Simulation summary

Formula & Space group & Functional & Result \\
\hline
ZnInSbF6 & P3 & r2SCAN+rVV10 & Sb 5s orbital occupancy per atom 1.7; mean energy of the filled antimony 5s states measured from the valence band edge -7.11 eV; Sb 5p orbital occupancy per atom 1.2; mean energy of the filled antimony 5p states measured from the valence band edge -5.75 eV; F 2p orbital occupancy per atom 5.6; mean energy of the filled fluorine 2p states measured from the valence band edge -5.10 eV \\
monoclinic Ag$_{2}$ZnSiO$_{4}$ & Pc & r²SCAN & O 2p orbital occupancy per atom 5.2; mean energy of the filled oxygen 2p states measured from the valence band edge -3.51 eV \\
orthorhombic Zr$_{3}$Ir$_{2}$PdZn$_{2}$Al & Amm2 & r²SCAN & Zn 3d orbital occupancy per atom 9.9; zinc 3d band centre (filled states only, Fermi level at zero) -7.23 eV; Al 3p orbital occupancy per atom 2.3; aluminum 3p band centre (filled states only, Fermi level at zero) -3.16 eV \\
triclinic Na$_{6}$UMo$_{4}$O$_{18}$ & P$\bar{1}$ & r²SCAN & O 2p orbital occupancy per atom 4.8; mean energy of the filled oxygen 2p states measured from the valence band edge -1.68 eV \\
rhombohedral K$_{4}$La$_{3}$CeTe$_{8}$ & R$\bar{3}$m & r2SCAN+rVV10 & Ce 4f orbital occupancy per atom 1.2; mean energy of the filled cerium 4f states measured from the valence band edge -0.16 eV; Te 5s orbital occupancy per atom 1.7; mean energy of the filled tellurium 5s states measured from the valence band edge -10.38 eV; Te 5p orbital occupancy per atom 4.8; mean energy of the filled tellurium 5p states measured from the valence band edge -1.98 eV \\
AlCl3·6H2O & R-3c & r2SCAN+rVV10 & Cl 3p orbital occupancy per atom 5.6; mean energy of the filled chlorine 3p states measured from the valence band edge -0.78 eV \\
monoclinic C$_{4}$H$_{10}$ClNO$_{3}$ & P2$_{1}$ & r2SCAN+rVV10 & N 2p orbital occupancy per atom 3.9; mean energy of the filled nitrogen 2p states measured from the valence band edge -6.83 eV; Cl 3p orbital occupancy per atom 5.7; mean energy of the filled chlorine 3p states measured from the valence band edge -0.53 eV \\
monoclinic Ca$_{2}$YTaO$_{6}$ & Pc & r²SCAN & Y 4d orbital occupancy per atom 1.2; mean energy of the filled yttrium 4d states measured from the valence band edge -2.21 eV; Ta 5d orbital occupancy per atom 2.3; mean energy of the filled tantalum 5d states measured from the valence band edge -3.18 eV; O 2p orbital occupancy per atom 5.1; mean energy of the filled oxygen 2p states measured from the valence band edge -1.61 eV \\
tetragonal RhPt$_{9}$Cu$_{2}$ & P4/mmm & r²SCAN & Rh 4d orbital occupancy per atom 8.2; rhodium 4d band centre (filled states only, Fermi level at zero) -2.77 eV; Pt 5d orbital occupancy per atom 8.9; platinum 5d band centre (filled states only, Fermi level at zero) -3.48 eV; Cu 3d orbital occupancy per atom 9.7; copper 3d band centre (filled states only, Fermi level at zero) -2.22 eV \\
rhombohedral Li$_{4}$CaP$_{2}$ & R$\bar{3}$m & r²SCAN & P 3p orbital occupancy per atom 5.0; mean energy of the filled phosphorus 3p states measured from the valence band edge -1.61 eV \\
rhombohedral CmZrO$_{4}$ & R$\bar{3}$m & r²SCAN & number of electrons in occupied 6d states per curium atom 1.3; ε_6d − E$_{VBM}$ (Cm, occupied states) -3.64 eV; number of electrons in occupied 5f states per curium atom 6.8; ε_5f − E$_{VBM}$ (Cm, occupied states) -1.77 eV; Zr 4d orbital occupancy per atom 1.7; mean energy of the filled zirconium 4d states measured from the valence band edge -3.52 eV \\
cubic ZrFeNiAl & F$\bar{4}$3m & r²SCAN & Zr 4d orbital occupancy per atom 3.3; zirconium 4d band centre (filled states only, Fermi level at zero) -2.55 eV; Fe 3d orbital occupancy per atom 7.0; iron 3d band centre (filled states only, Fermi level at zero) -1.50 eV; Ni 3d orbital occupancy per atom 8.8; nickel 3d band centre (filled states only, Fermi level at zero) -2.34 eV \\